DFT results

bond-breaking step HCOOH* → CHOH* + O* on fluorine-precovered iridium (211), 12.8 F nm⁻², slab area 1.09 × 10⁻¹⁴ cm² per cell by harmonic transition-state theory on RPBE//rev-vdW-DF2 (remark: the layer rearranges into a higher form than its reference, and a lower one may exist; the barrier may be too low, as DFT didn't follow the whole path) → log₁₀ of the forward rate constant k_f (s⁻¹) at 200 °C -18.3, log₁₀ of the forward rate constant k_f (s⁻¹) at 300 °C -12.9, log₁₀ of the forward rate constant k_f (s⁻¹) at 400 °C -9.2, log10(k_rev/s⁻¹) at 300 °C, per site at unit coverages -7.2, decadic logarithm of the reactive sticking coefficient at 300 °C in the absence of blocking by the layer -28.7
AuAl2 [#225], vacancy-mediated Ru diffusion, Al-substitutional, in a pair with V_Al, rich limits at Δμ_i = 0 or zero vacancy formation energy, whichever is reached first, without other compounds by r2SCAN (remark: this method missed its lab check; an upper bound; diffusion in real samples may be far faster) → activation energy of diffusion with equilibrium vacancies, Au-rich 2.02 eV, activation energy of diffusion with equilibrium vacancies, Al-rich 2.75 eV
InAl3As4 [P-43m], Re on Al's site, an ordered alloy, with the pure elements as reservoirs by HSE06 (remark: a hybrid suits this metal reservoir poorly; not checked against measurements) → formation energy for E_F in the middle of the band gap 3.89 eV, defect charge state q (E_F at midgap) 0.00 e, energy of formation for net charge +2 with the electron chemical potential at the VBM 2.97 eV, energy of formation for net charge +1 with the electron chemical potential at the VBM 3.15 eV, energy of formation for net charge 0 with the electron chemical potential at the VBM 3.89 eV, energy of formation for net charge -1 with the electron chemical potential at the VBM 5.67 eV
gas-phase conversion of IrF6 to Ir(PH2)F5 via protonolysis by PH3 with release of HF by PW6B95-D3(BJ)//ωB97X-D3(BJ) (remark: the same calculation in ωB97M-V missed its lab check on activation energies; strong spin-orbit coupling is left out) → transition-state enthalpy (298 K, quartet, step 1 of 2) relative to infinitely separated reactants -30.4 kJ mol⁻¹
Si-O hydrolysis step in acidic wet etching of SiO2 (modeled by the Si(OH)2F-OSi(OH)3 cluster) with aqueous H3O⁺, 2 additional explicit water molecules, 1 M etchant, associative mechanism by LC-ωPBE-D3(BJ)/SMD//B3LYP-D4 (remark: this method missed its lab check; probably too high, as the hydronium must stay beside the bond) → Gibbs free energy of the reactant complex relative to the separated reactants at 25 °C 25.2 kJ mol⁻¹, G_rel of the 1st TS (forming Si–O bond, 25 °C, zero at separated reactants) 61.2 kJ mol⁻¹, ΔG for forming the first intermediate, an adduct, from the separate reactants at 25 °C 54.6 kJ mol⁻¹, relative free energy of the second transition structure (H transfer) at 25 °C, with the sum of the isolated reactants set to zero 83.1 kJ mol⁻¹, relative free energy at 25 °C of the adduct formed as the second intermediate, with the sum of the isolated reactants set to zero 79.8 kJ mol⁻¹, free energy of the product complex with respect to the isolated reactants at 25 °C 50.6 kJ mol⁻¹
reactant adduct in the vapor-phase ligand-exchange step AlH2Cl + BH3 → AlH3 + BH2Cl, singlet state by PW6B95-D3(BJ)//ωB97X-D3(BJ) (remark: not checked against measurements) → H(298 K) − ΣH(free reactants, 298 K) -168.4 kJ mol⁻¹
corundum (Al2O3), Co at an interstitial site (Co_{i}), charge +1, spin 1, about S6 symmetry, nucleus: Al with 6 O at 1.84 to 1.97 Å, 3.68 Å from the atom with the most spin, mean of 6 alike by PBEsol on HSE06 geometries (remark: the sign means little, as η is near 1) → ²⁷Al quadrupolar coupling constant -2.13 MHz
baddeleyite (ZrO2), substitutional Au impurity at the Zr site (Au_{Zr}), charge -2, spin 1/2, about C1 symmetry, nucleus: O with 4 Zr at 2.11 to 2.28 Å, 4.49 Å from the atom with the most spin by HSE06 → smallest-magnitude principal value of the ¹⁷O hyperfine tensor -2.87 MHz, intermediate-magnitude principal value of the ¹⁷O hyperfine tensor -2.92 MHz, principal component of A(¹⁷O) with the largest absolute value -7.50 MHz, core-polarisation term of the isotropic ¹⁷O HFCC 1.13 MHz
wurtzite AlN, Ti–Mg complex (Ti_{Al}–Mg_{Al}), charge -1, spin 1/2, about Cs symmetry, nucleus: Mg with 4 N at 2.01 to 2.07 Å, part of the defect, 3.0 Å from the atom with the most spin by r²SCAN on HSE06 geometries (remark: the isotropic part lacks core polarization) → isotropic part of the ²⁵Mg hyperfine tensor 0.26 MHz, axial component b of the ²⁵Mg hyperfine tensor (A_∥ = A_iso + 2b) -0.15 MHz
cubic diamond (C), O-vacancy complex (V_{C}–O_{C}), M_tot = 0 μ_B at q = +2, M_tot = 1 μ_B at q = +1 by DD-r²SCAN (remark: may be a broken-symmetry spin state) → mass-weighted displacement ΔQ between charge states +2 and +1 0.37 amu^½ Å, maximum displacement of any atom between the q = +2 and q = +1 geometries 0.04 Å
bare wurtzite ZnO(10-10), ordered monolayer of the phosphonic acid C11H26NO3P (R-PO(OH)2 → RPO3H* + H*, R = 11-aminoundecyl, H* on a surface anion), 2.39 molecules per nm², 2 per cell by rev-vdW-DF2 (remark: this kind of calculation missed its lab check; protons moved, so the layer isn't quite the equation's product) → SAM thickness (uncoated surface's top atom to molecules' top atom, H atoms excluded) 10.1 Å
N-doped Pca2₁ Hf0.5Zr0.5O2 with N substituting on 3.12% of the anion sublattice and compensating O vacancies on 1.56% of O sites, (111) film, -2% biaxial strain, Hf16Zr16O61N2 SQS cell, homogeneous polarization switching via the tetragonal phase by r2SCAN (remark: not checked against measurements; the tetragonal structure is distorted) → transition-state energy for polarization switching, relative to the initial polar state 44.3 meV per formula unit, energy offset of the reversed-polarization state from the starting state, without dopant migration 25.7 meV per formula unit, P_s = ΔP/2 along the c axis 50.5 μC/cm2
NbC [#225], Os impurity, rich limits from the elemental reference phases or the onset of spontaneous vacancy formation, neglecting secondary compound phases by optB86b-vdW on r²SCAN geometries (remark: the same calculation in r2SCAN missed its lab check; this route is in doubt) → equilibrium activation energy Q for diffusion via Nb vacancies in the Nb-rich limit, measured from its lowest-energy site 7.65 eV, equilibrium activation energy for diffusion by the C vacancy mechanism, relative to its most stable site (Nb-rich limit) 5.69 eV, equilibrium activation energy for diffusion by the Nb vacancy mechanism, relative to its most stable site (C-rich limit) 7.52 eV, equilibrium activation energy Q for diffusion via C vacancies in the C-rich limit, measured from its lowest-energy site 6.06 eV
Re [#194], C–vacancy complex, relative to the vacancy-free host, C adjacent to 5 Re, CH4 as C source and H2 as by-product by RPBE on rescaled r²SCAN geometries (remark: not checked against measurements) → E_sol (no ZPE) 4.17 eV, zero-point-corrected dissolution energy (zero-point term from r²SCAN) 3.64 eV
step CCHCHCC* → CHCHC* + C2* on the (001) surface of η2-CuAl (b < c < a) with Al/Cu termination by r²SCAN+rVV10//rev-vdW-DF2 (remark: the same calculation in rev-vdW-DF2 missed its lab check) → E_a from the adsorbed reactant 1.72 eV
α-quartz SiO2 [P3221], As on Si's site next to C on O's site, in its lowest form at each charge by DD-r²SCAN (remark: the supercell may bias an open shell's anisotropy; not checked against measurements) → minimum principal component of the elastic dipole tensor for q = 0 (positive = expansive) -5.3 eV, intermediate eigenvalue of the elastic dipole tensor in charge state 0 (positive for lattice expansion) 7.6 eV, highest principal component of the elastic dipole tensor, P_max (charge state 0, positive for expansion of the host) 15.3 eV
a shorted capacitor of polar (Pca21) Hf0.5Zr0.5O2 (001) between W(110) electrodes, 8 cation planes thick, ordered alloy, bcc W strained to fit the film, abrupt single-domain model, polarization counted from cubic fluorite, with Ti in place of the metal of the electrode's first plane at its top interface by LDA on r²SCAN+rVV10 geometries (remark: not checked against measurements; a band edge is near the Fermi level in r2SCAN+rVV10, so carriers may spill into the film; electrons in the film probably pin an interface's barrier) → ΔΦ_Bn (mean of top and bottom interfaces, up minus down polarization) -0.65 eV
perovskite-type BaTiO3 in which lanthanum replaces 1 of the barium atoms and gallium replaces 1 of the titanium atoms in 8 formula units, single SQS, zero stress, space group R3m, pseudocubic axes a ≤ b ≤ c by PBEsol (remark: the same calculation in PBEsol on the r2SCAN+rVV10 structure missed its lab check) → ε_∞,aa 6.01, electronic dielectric constant ε_∞ along b 6.01, electronic (ion-clamped) permittivity along c 6.01
a-HfO2/a-InGaZnO4 stack, O atom (bonded to 1 O at 1.46 Å and 2 Hf at 2.25 to 2.29 Å; bonded to the added O; 1.9 Å into the amorphous HfO2 from the interface) at interstitial O (charge 0; 0.5 Å into the amorphous HfO2 from the interface) in a stack by HSE06 ΔSCF (remark: atoms' shifts narrowly missed their lab check; one small model of the interface) → E_B(O 1s, with defect) − E_B(O 1s, same atom without defect) 2.55 eV
ordered Mg0.5Zn0.5Se [#115], P at an interstitial site (P_{i}), ordered alloy by r²SCAN+rVV10 with HSE06 band edges (remark: a lower state may be missing; a further charge may be stable) → lowest stable charge state -1 e
second transition state in the aqueous cleavage of the Si-Br bond of Si(SiH3)3-Br (a cluster model of silicon after a halogen's etch) by acid hydrolysis with H3O⁺, 6 further explicit waters, etchant at 1 mol/L, associative path; at this point: Si-Br breaks and H transfer by B3LYP-D4/C-PCM → distance between the central Si and the leaving Br 2.953 Å, imaginary frequency (absolute value) 524 cm-1
borosilicate glass with an atomic ratio B:Si = 4:15 (modeled as Si30B8O72), reaction B-O + H2 → B-H + H-O of one molecule with one B-O bond, single representative site, bond length 1.36 Å, bond angle 125° at the leaving O, nearest neighbors 3 O for the attacked B and 1 B and 1 Si for the leaving O by r²SCAN+rVV10 (remark: this method missed its lab check on reaction energies; the glass is a bond-switching model; the attacked bond doesn't fully break) → Δ_rE relative to the infinitely separated molecule and glass, negative if exoergic 0.90 eV
H_O (one H in an O vacancy) in amorphous In2O3, modelled in 150-atom cells by r2SCAN (remark: a learned potential made the glass; not checked against measurements; the RPA puts such levels lower in energy; leaves out sites that trap nothing; some of its traps are shallow in r2SCAN, and may ionise in a larger cell) → site-to-site variation (standard deviation) of the +1/-1 defect level 0.49 eV, SD of the (+1/-1) CTL over sites, with any downhill hop taken in both charge states 0.40 eV
bare Ru(0001), band of the Ru-C stretch of C bonded to O and Ru (one mode per cell) at the reacting site before the step W(CO)5* → W(CO)4* + CO* (earlier: W(CO)6 dissociates at its bond to CO), 1.0 nm² cell by r²SCAN+rVV10 (remark: not checked against measurements) → I_IR per cell (E ⊥ surface) 0.3 km/mol